Y3IrO7 (space group P21/m) was studied in HSE06, where its electronic contribution to the dielectric constant equals 5.06, its optical refractive index equals 2.25, its birefringence equals 0.110, its reflectivity below the band gap equals 0.148 and its electronic polarizability αe equals 19.2 Å³ per formula unit.

Rb₃CoO₂ (space group #62) was studied in HSE06, where its electronic contribution to the dielectric constant equals 3.31, its optical refractive index equals 1.82, its birefringence equals 0.077, its reflectivity below the band gap equals 0.085 and its electronic polarizability αe equals 15.2 Å³ per formula unit.

Within r2SCAN and r2SCAN+rVV10, Ca(NH3)2(BH4)2 (space group Pbcn) is found to have an electronic contribution to the dielectric constant of 2.54, a phonon contribution to the static permittivity of 2.28, an optical refractive index of 1.59, a birefringence of 0.019, a reflectivity below the band gap of 0.053 and an electronic polarizability αe of 12.6 Å³ per formula unit.

Within HSE06, indium tantalate (space group #12) is found to have an electronic contribution to the dielectric constant of 3.71, an optical refractive index of 1.93, a birefringence of 0.076, a reflectivity below the band gap of 0.100 and an electronic polarizability αe of 9.68 Å³ per formula unit.

rhombohedral samarium oxyfluoride was studied in r2SCAN, where its electronic contribution to the dielectric constant equals 3.34, its phonon contribution to the static permittivity equals 9.03, its optical refractive index equals 1.83, its birefringence equals 0.070, its reflectivity below the band gap equals 0.086 and its electronic polarizability αe equals 4.45 Å³ per formula unit. In the lab, SmOF (phase not stated) shows a refractive index of 1.82 (at 589 nm).

corundum-type Mg4Ta2O9 (space group P-3c1) was studied in HSE06, where its electronic contribution to the dielectric constant equals 3.47, its optical refractive index equals 1.86, its birefringence equals 0.020, its reflectivity below the band gap equals 0.091 and its electronic polarizability αe equals 17.4 Å³ per formula unit.

Within HSE06, potassium strontium vanadate (space group #62) is found to have an electronic contribution to the dielectric constant of 3.07, an optical refractive index of 1.75, a birefringence of 0.016, a reflectivity below the band gap of 0.075 and an electronic polarizability αe of 10.5 Å³ per formula unit.

Within PBEsol+U, scheelite-type europium(II) molybdate is found to have an electronic contribution to the dielectric constant of 4.19, a phonon contribution to the static permittivity of 6.52, an optical refractive index of 2.05, a birefringence of 0.011, a reflectivity below the band gap of 0.118 and an electronic polarizability αe of 10.6 Å³ per formula unit.

Within r2SCAN+U and HSE06, V₂MoSiO₆ (space group #1) is found to have an electronic contribution to the dielectric constant of 5.81, a phonon contribution to the static permittivity of 6.03, an optical refractive index of 2.41, a birefringence of 0.197, a reflectivity below the band gap of 0.171 and an electronic polarizability αe of 14.7 Å³ per formula unit.

Within r2SCAN, Nb₂Ru₃Si₂ (space group #160) is found to have an electronic contribution to the dielectric constant of 26.3, a phonon contribution to the static permittivity of 27.9, an optical refractive index of 5.13, a birefringence of 0.121, a reflectivity below the band gap of 0.454 and an electronic polarizability αe of 22.9 Å³ per formula unit.

Within r2SCAN, NbBO₄ (space group #141) is found to have an electronic contribution to the dielectric constant of 5.47, a phonon contribution to the static permittivity of 11.3, an optical refractive index of 2.34, a birefringence of 0.013, a reflectivity below the band gap of 0.161 and an electronic polarizability αe of 7.61 Å³ per formula unit.

Within r2SCAN, Sr₂TmSbO₆ (space group #14) is found to have an electronic contribution to the dielectric constant of 3.70, a phonon contribution to the static permittivity of 13.0, an optical refractive index of 1.92, a birefringence of 0.009, a reflectivity below the band gap of 0.100 and an electronic polarizability αe of 15.6 Å³ per formula unit.

ammonium aluminium borohydride (space group #70) was studied in r2SCAN and r2SCAN+rVV10, where its electronic contribution to the dielectric constant equals 2.42, its optical refractive index equals 1.55, its birefringence equals 0.068, its reflectivity below the band gap equals 0.047, its electronic polarizability αe equals 16.6 Å³ per formula unit and its frequency of the highest polar LO mode equals 3344 1/cm.

Within r2SCAN, mullite-type Bi₂Al₄O₉ is found to have an electronic contribution to the dielectric constant of 3.95, a phonon contribution to the static permittivity of 8.75, an optical refractive index of 1.99, a birefringence of 0.082, a reflectivity below the band gap of 0.109 and an electronic polarizability αe of 21.2 Å³ per formula unit.

Ag2SnSeS2 (space group Cmc21) was studied in r2SCAN and r2SCAN+rVV10, where its electronic contribution to the dielectric constant equals 8.67, its phonon contribution to the static permittivity equals 2.96, its optical refractive index equals 2.94, its birefringence equals 0.286, its reflectivity below the band gap equals 0.243 and its electronic polarizability αe equals 25.9 Å³ per formula unit.

BaTe₄O₉ (space group #15) was studied in r2SCAN, where its electronic contribution to the dielectric constant equals 4.07, its phonon contribution to the static permittivity equals 13.9, its optical refractive index equals 2.02, its birefringence equals 0.188, its reflectivity below the band gap equals 0.114 and its electronic polarizability αe equals 29.0 Å³ per formula unit.

BaAu2GeTe2S2 (space group C2) was studied in r2SCAN and r2SCAN+rVV10, where its electronic contribution to the dielectric constant equals 7.94, its optical refractive index equals 2.82, its birefringence equals 0.384, its reflectivity below the band gap equals 0.227, its electronic polarizability αe equals 38.8 Å³ per formula unit and its frequency of the highest polar LO mode equals 370 1/cm.

Within r2SCAN and r2SCAN+rVV10, Cs₂PdSb₂ (space group #63) is found to have an electronic contribution to the dielectric constant of 7.84, a phonon contribution to the static permittivity of 4.27, an optical refractive index of 2.80, a birefringence of 0.583, a reflectivity below the band gap of 0.224 and an electronic polarizability αe of 31.9 Å³ per formula unit.

Cu₂ZnZrS₄ (space group #121) was studied in HSE06, where its electronic contribution to the dielectric constant equals 6.85, its optical refractive index equals 2.62, its birefringence equals 0.050, its reflectivity below the band gap equals 0.200 and its electronic polarizability αe equals 25.1 Å³ per formula unit.

Within HSE06, KNaEuTaO5 (space group P4/nmm) is found to have an electronic contribution to the dielectric constant of 3.22, an optical refractive index of 1.79, a birefringence of 0.059, a reflectivity below the band gap of 0.081 and an electronic polarizability αe of 13.5 Å³ per formula unit.

HoMoB₄ (space group #55) was studied in r2SCAN, where its electronic contribution to the dielectric constant equals 30.5, its phonon contribution to the static permittivity equals 5.95, its optical refractive index equals 5.53, its birefringence equals 0.494, its reflectivity below the band gap equals 0.481 and its electronic polarizability αe equals 13.6 Å³ per formula unit.

Ba₂MgAsP (space group #36) was studied in r2SCAN and r2SCAN+rVV10, where its electronic contribution to the dielectric constant equals 7.81, its phonon contribution to the static permittivity equals 7.61, its optical refractive index equals 2.79, its birefringence equals 0.112, its reflectivity below the band gap equals 0.224 and its electronic polarizability αe equals 25.9 Å³ per formula unit.

Within HSE06, hexagonal indium manganite (space group #185) is found to have an electronic contribution to the dielectric constant of 4.90, an optical refractive index of 2.21, a birefringence of 0.106, a reflectivity below the band gap of 0.143 and an electronic polarizability αe of 7.82 Å³ per formula unit.

SrHfV₂O₈ (space group #12) was studied in r2SCAN, where its electronic contribution to the dielectric constant equals 3.60, its phonon contribution to the static permittivity equals 10.3, its optical refractive index equals 1.90, its birefringence equals 0.101, its reflectivity below the band gap equals 0.096 and its electronic polarizability αe equals 20.4 Å³ per formula unit.